Calculated properties

PBE0-D3(BJ)/SMD//B3LYP-D4 run on aqueous Si–N bond cleavage in Si(NH2)3-NHSiH3 (Si3N4 cluster model) by H2O with the assistance of NH3, 3 additional explicit water molecules, 1 M etchant, associative mechanism (remark: this method missed its lab check; in ωB97M-V/SMD it lies below a neighboring minimum, so is no barrier from that side) finished: activation free energy ΔG‡ from the isolated reactants to TS1 at 25 °C (H transfer with formation of the Si-O bond) = 56.1 kJ/mol
r2SCAN+rVV10 run on a rearranged form of amorphous Al2O3 with OH, after replacing 1.8 OH per nm² by F, 1.11 nm² cell (remark: from a provisional projection; one patch of a glass that a learned potential made) finished: average F–Al ICOHP of added F bonded to 1 Al = -7.33 eV, mean BO(F–Al) by ICOBI, added F bonded to 1 Al = 0.58
B2GP-PLYP-D3(BJ)//ωB97X-D3(BJ) run on dissociative electron attachment to gas-phase SiBr2I yielding Br⁻ and SiBrI (remark: not checked against measurements) finished: thermodynamic threshold (T = 0 K) = -0.97 eV
HSE06 on r2SCAN+rVV10 geometries run on Pca2_1 ZrO2 (010) slab in vacuum (8 cation layers), polar c axis, optimized in-plane lattice constants, as-cut surface areas used, unpassivated (remark: not checked against measurements; the k-mesh can miss a band edge) finished: mean electron affinity χ of the two faces, referenced to the bulk conduction band minimum = 2.92 eV
RPBE//rev-vdW-DF2 run on the reaction Rh(PF3)2* → Rh(PF3)* + PF3* on Rh(111) (remark: this method puts whole depositions too far uphill) finished: ΔE_rxn (species adsorbed separately) = -0.02 eV
DD-PBE0 on r2SCAN+rVV10 geometries run on perovskite SrTiO3 with 4 Ca for Sr in 8 formula units, one quasi-random cell, stress-free, space group Pmm2 (remark: not checked against measurements) finished: calculated band gap = 3.61 eV
ωB97M-V//r2SCAN+rVV10 run on (100) surface of HfF4 with one extra HfF4 unit, reaction Hf(acac)* + F* + Hacac(g) → Hf(acac)2* + HF(g) at the added Hf atom (originally bonded to 6 F), 1.52 nm² supercell (remark: not checked against measurements) finished: reaction energy ΔE for taking up the ligand = -0.66 eV
RPBE//rev-vdW-DF2 run on N(CH3)2 on the (111) surface of iridium (remark: the same calculation in rev-vdW-DF2 missed its lab check) finished: ΔE_form with CH4, NH3 and H2 gases as the energy reference = 2.56 eV
rev-vdW-DF2 run on MoO2(CH3)F on the (110) surface of molybdenum (remark: this method missed its lab check) finished: formation energy E_f with respect to solid molybdenum and gaseous CH4, HF, H2O and H2 = -3.11 eV
HSE06 on r2SCAN geometries run on amorphous-phase InGaZnO4, Zn atom (bonded to 4 O; to 5 O without the defect; 2.29 Å from the defect) at an O vacancy holding one H (charge +1; as H on metal; the missing O was bonded to 1 In, 1 Ga and 2 Zn; nearest metals Zn at 2.1 Å, Ga at 2.1 Å, In at 2.1 Å, Zn at 2.3 Å and Zn at 3.3 Å) (remark: such values missed their lab check; a learned potential made the glass) finished: ⁶⁷Zn NQCC (C_Q) = 30.2 MHz
CCSD(T)//ωB97X-D3(BJ) run on dissociative attachment process e + OsO3F → F + OsO3⁻ in the gas phase (remark: not checked against measurements; some of this molecule's thresholds have a large triples correction) finished: thermodynamic threshold (T = 0 K) = 0.22 eV
r2SCAN+rVV10 run on one O2 molecule on free-standing monolayer 1H-WSe2 with two Se vacancies, one in each face and as close as they can be (remark: r2SCAN+rVV10 missed its lab check on the few such cases measured; the molecule can also react with the sheet) finished: physisorption binding energy Eb (negative for a bound state) = -0.173 eV
LDA on r2SCAN+rVV10 geometries run on a shorted capacitor of wurtzite GaN (0001) between N-ended NbN(111) electrodes, 8 cation planes thick, rock-salt NbN strained to fit the film, abrupt single-domain model (remark: the same calculation in HSE06 missed its lab check; in GaN, electron barriers came out too high and hole barriers too low) finished: Φn (P pointing away from the interface) = 1.30 eV, conduction-band offset from the electrode Fermi level (P toward the interface) = 0.95 eV, hole Schottky barrier height with polarization pointing away from the interface = 0.68 eV, φBp at the interface where P points from the film into the electrode = 1.04 eV
LAK + Boltzmann transport with a constant mean free path run on Ba2Bi3 (Immm), r2SCAN-optimized geometry with lattice parameters a < b < c (remark: not checked against measurements; without dispersion, so weakly bound layers or chains may lie too far apart) finished: orbital magnetoresistance with the field perpendicular to the current (three-axis average, field × mean free path = 100 T nm) = 2.0 %, orbital magnetoresistance with the field perpendicular to the current (three-axis average, field × mean free path = 1000 T nm) = 46 %, longitudinal orbital MR ratio [ρ(B) − ρ(0)]/ρ(0) at Bℓ = 100 T nm, three-axis mean = 1.3 %, longitudinal orbital MR ratio [ρ(B) − ρ(0)]/ρ(0) at Bℓ = 1000 T nm, three-axis mean = 21 %
LAK on r2SCAN geometries run on amorphous oxide with a metal composition of In:Ga:Zn = 1:1:4, O atom (bonded to 3 In and 1 Zn; 3.76 Å from the defect) at interstitial H (charge -1; as a hydroxyl; nearest metals In at 2.4 Å, Zn at 2.5 Å, In at 2.6 Å, Zn at 2.6 Å and Ga at 3.5 Å) (remark: such values missed their lab check; a learned potential made the glass; it may ionize in a larger cell; metals trap two of the electrons, and in HSE06 such forms are almost never as stable as charge +1) finished: ¹⁷O quadrupolar coupling constant C_Q = -2.43 MHz
PW6B95-D3(BJ)//ωB97X-D3(BJ) run on the gas-phase abstraction SiHCl3 + Cl → SiCl3 + HCl finished: enthalpy of reaction at 298 K = -52.7 kJ/mol